transition-state theory on rev-vdW-DF2//r2SCAN+rVV10 gives the reaction O-TaCl4* + BH3 → O-TaHCl3* + BH2Cl (ligand swap with a co-reactant; following O-H* + TaCl5 → O-TaCl4* + HCl; the grafted Ta is bonded to one O and one OH of the surface) on α-cristobalite SiO2(101) surface with a single-silanol density of 4.9 nm⁻² (slab model with a 1.63 nm² lateral cell) (remark: not checked against measurements; the products lie above the transition state; the saddle may be that of another motion) a base-10 logarithm of the rate constant (s⁻¹) at 300 °C, with the adsorbed state as the initial state of 5.8 and a base-10 logarithm of the rate constant (s⁻¹) at 400 °C, with the adsorbed state as the initial state of 7.2.
transition-state theory on HSE06-D3(BJ)//r2SCAN+rVV10 with a CCSD(T) cluster correction predicts that the reaction PH3(g) → PH2* + H* (dissociative adsorption) at two bonded surface atoms (bare Ge and bare Ge) on hydrogen-passivated silicon (110) surface outside the reaction site (slab model with a 1.25 nm² lateral cell) (remark: r2SCAN+rVV10 missed its lab check on barriers) has a base-10 logarithm of the rate constant (s⁻¹) at 800 °C, with the adsorbed state as the initial state of 8.2 and a base-10 logarithm of the rate constant (s⁻¹) at 1000 °C, with the adsorbed state as the initial state of 8.9.
transition-state theory on HSE06-D3(BJ)//r2SCAN+rVV10 predicts that the reaction NH3(g) → NH2* + H* (dissociative adsorption) at neighbouring atoms of two dimers in one row (bare Si and bare Si) on H-terminated Si(001)-(2×1) except at the reaction site (slab model with a 2.36 nm² lateral cell) (remark: r2SCAN+rVV10 missed its lab check on barriers) has a base-10 logarithm of the rate constant (s⁻¹) at 400 °C, with the adsorbed state as the initial state of 10.0, a base-10 logarithm of the rate constant (s⁻¹) at 600 °C, with the adsorbed state as the initial state of 10.6, a base-10 logarithm of the rate constant (s⁻¹) at 800 °C, with the adsorbed state as the initial state of 11.0 and a base-10 logarithm of the rate constant (s⁻¹) at 1000 °C, with the adsorbed state as the initial state of 11.3.